Computed values

- tetragonal Al3Nb (#139), O atoms dispersed at random in the lattice interstices, DO22 structure, 3.1 defects/100 lattice sites, stationary atoms, avg. over all directions: r2SCAN + Kubo-Greenwood on PBEsol geometries (remark: not checked against measurements; the extrapolation to zero broadening is over 20% unsure; the cells have too few levels near the Fermi level for a sure extrapolation; the host has few or slow carriers, so it may be off severalfold) residual electrical resistivity 265 micro-ohm cm, specific residual resistivity of the defects ρ_0/c 85 μΩ cm per % of sites
- zinc blende Al0.75Sc0.25N with Ca on 2.08% of the cation sites and Hf on 2.08% of the cation sites, stress-free, one quasi-random Al34Sc12HfCaN48 cell: r2SCAN+rVV10 (remark: not checked against measurements) energy above the wurtzite phase 115.8 meV per formula unit
- a-Al2O3 with an OH site density of 7.2 sites/nm², reaction [C4H9O3P]H* + MoOCl4 → [C4H9O3P]MoOCl3* + HCl at a full inhibitor layer of butylphosphonic acid (bound by BuPO3H2 + OH* → PC4H10O3* + H2O; 5.4 per nm²), less one molecule per cell,, A = 1.11 nm² per cell: rev-vdW-DF2//r2SCAN+rVV10 (remark: not checked against measurements; a chelated product may be lower; one patch of a glass that a learned potential made; the reference layer relaxed to a lower form; the slab has a lower form) ΔE_rxn (separated reactants → adsorbed products) -0.44 eV, ΔE, separated reactants → separated products -0.30 eV
- tetragonal CuAl2 (#140), freestanding 1.7-nm-thick (100)-oriented thin film, 17 atomic layers, symmetric Al termination, as-cut d_12 = 1.09 Å to the subsurface Al layer, T = 300 K, I ∥ [001]: RPBE on rescaled r2SCAN geometries (remark: not checked against measurements) ballistic conductance normalised to width 19.9 G₀/nm, ballistic conductance per unit cross-sectional area 0.888 ×10¹⁵ S/m², ballistic conductance per area normalized to the bulk value 0.787, conductivity normalised by its bulk value at the same constant τ 0.641